| compound | symmetry | theory | position of the strongest infrared absorption band [cm^-1] | infrared intensity IIR of the strongest IR-active phonon [km/mol] | total IR intensity [km/mol] | highest polar LO phonon frequency [cm^-1] |
|---|---|---|---|---|---|---|
| silver bismuth sulfide | R-3m, no. 166 | r²SCAN | 85 | 2385 | 2989 | 235 |
| Zr2Ni2InBi | I-42d, no. 122 | r²SCAN | 218 | 1027 | 1832 | 244 |
| TiP2S6 | R3, no. 146 | r2SCAN+rVV10 and r2SCAN | 564 | 2095 | 5482 | 599 |
| Ca5AgO6 | C2/m, no. 12 | r2SCAN and HSE06 | 326 | 1820 | 8340 | 538 |